DFT results

HfV2N3 (P-6m2)
functional: PBEsol
formation energy: -1.31 eV/atom

Li2AgPS4 (I-42m)
functional: RPA@r2SCAN
formation energy: -0.88 eV/atom

Cs4H4TeS3 (Cm)
functional: r2SCAN+D3(BJ)
formation energy: -0.78 eV/atom

NaAg3ZrSe4 (P-43m)
functional: SCAN
formation energy: -0.79 eV/atom

NaIrTe2 (P-3m1)
functional: PBEsol
formation energy: -0.47 eV/atom

FeNi3S4 (P-43m)
functional: optB88-vdW
formation energy: -0.55 eV/atom

NaIrS2 (R-3m)
functional: PBEsol
formation energy: -0.73 eV/atom

CaAlIn (I4/mmm)
functional: PBEsol
formation energy: -0.30 eV/atom